Compound & System & Method & Remark & Result \\
\hline
gas-phase ion-pair formation e⁻ + GaMe2(SiCl3) → GaMe2⁺ + SiCl3⁻ + e⁻ & - & B2GP-PLYP-D3(BJ)//ωB97X-D3(BJ) & not checked against measurements & thermodynamic threshold (T = 0 K) 6.17 eV \\
dissociation of adsorbed SiH$_2$OH into adsorbed SiHOH and H on Mo(110) & - & RPBE//rev-vdW-DF2 & not checked against measurements & reaction energy with each species adsorbed separately -0.43 eV \\
pristine cobalt (0001) substrate & C atom (in C7H10Pt; bonded to H and 2 C, and to 2 Co of the surface) of reacted Pt(MeCp)Me3 (split into C7H10Pt (on Co) and 2 × CH3 (on Co)), coverage 1.19 per nm² & RPBE ΔSCF on r²SCAN+rVV10 geometries & not checked against measurements; other products may be lower & core-level C 1s binding-energy shift (relative to C bonded to H, 2 C and Pt in gaseous Pt(MeCp)Me3, 1.41, 1.43 and 2.33 Å from its heavy neighbours, after adding the adsorbate-free surface's work function) -1.14 eV \\
Au⁺ + I⁻ ion-pair channel in gas-phase electron–AuI collisions & - & ωB97M-V//ωB97X-D3(BJ) & not checked against measurements; includes a large, rough spin-orbit shift & thermodynamic threshold (T = 0 K) 8.22 eV \\
amorphous oxide with a metal composition of In:Ga:Zn = 2:1:1 & Zn atom (bonded to 4 O at 1.97 to 2.04 Å), defect-free, quenched sample 3 & LAK on r²SCAN geometries & such values missed their lab check; a learned potential made the glass & ⁶⁷Zn quadrupole coupling C_Q (eQV_zz/h) 18.6 MHz \\
gas-phase reaction Ru(C2H5)Cp(CO)2 + SiH(NH2)3 → RuHCp(CO)2 + Si(NH2)3(CH2CH3) & second reactant: a molecular model of a hydride on nitride; surface modeled: silicon nitride & ωB97M-V//ωB97X-D3(BJ) & not checked against measurements; part of the path wasn't followed, so the barrier may be higher & Δ‡H at 298 K (singlet PES, referenced to separated reactants) 171.0 kJ/mol \\
reaction SiCl* → Cl* + Si* on Si-terminated hexagonal MoSi2(10-11) & - & harmonic transition-state theory on rev-vdW-DF2 & this method missed its lab check on barriers & log10 of the forward rate coefficient in s⁻¹ at 200 °C 5.3; log10 of the forward rate coefficient in s⁻¹ at 300 °C 6.5; log10 of the forward rate coefficient in s⁻¹ at 400 °C 7.4; log10 of the reverse rate constant in s⁻¹ at 300 °C, per site at unit coverages 5.3 \\
gaseous SiFBr2 & name: dibromofluorosilyl radical & B2GP-PLYP-D3(BJ)//ωB97X-D3(BJ) & not checked against measurements & IP_vert 9.10 eV; electron affinity (vertical) 1.93 eV; adiabatic electron affinity 2.90 eV; anion vertical electron detachment energy (VEDE) 3.67 eV \\